DFT results

Al2MgO4 spinel (Fd-3m), arsenic substitutional on oxygen (As(O)) by r2SCAN with HSE06 band edges (remark: the host's gap may be too narrow; this method missed its lab check) -> transition level above valence band (+2/+1) 2.74 eV, transition level below conduction band (+2/+1) 4.45 eV, transition level above valence band (+1/0) 3.72 eV, transition level below conduction band (+1/0) 3.46 eV, transition level above valence band (0/-1) 4.38 eV, transition level below conduction band (0/-1) 2.80 eV
OH-terminated α-cristobalite SiO2(101) with 4.9 single Si-OH groups per nm², band of the Si-O stretch of O bonded to Hf and Si (mixed with the Hf-O stretch of O bonded to Hf and Si; one mode per cell) at the reacting site after the step O-H* + HfCl4 → O-HfCl3* + HCl, in-plane cell area of 1.6 nm² by rev-vdW-DF2 (remark: such values missed their lab check in r2SCAN+rVV10; the product may have lower forms) -> harmonic wavenumber 998 cm-1
amorphous InGaZnO4 (cooled at 270 K/ps), O atom (bonded to 1 In, 1 Ga and 1 Zn at 1.80 to 2.15 Å), defect-free, quenched sample 3 by r2SCAN with semicore states (remark: such values missed their lab check; a learned potential made the glass) -> quadrupole coupling C_Q of ¹⁷O 5.58 MHz
monoclinic HfO2, hydrogen–vacancy defect pair (H(i)–V(O)), net charge -1, at the O lattice position having 4 Hf atoms 2.14 to 2.25 Å away by r²SCAN -> Bader charge of Hf (one atom 1.8 Å from the defect's centre) 2.33 e, Bader charge of Hf (one atom 2.0 Å from the defect's centre) 2.38 e, Bader charge of O (mean over 2 atoms 2.4 Å from the defect's centre) -1.35 e, Bader charge of Hf (one atom 2.4 Å from the defect's centre) 2.53 e, Bader charge of O (mean over 2 atoms 2.7 Å from the defect's centre) -1.30 e, Bader charge of Hf (one atom 2.9 Å from the defect's centre) 2.09 e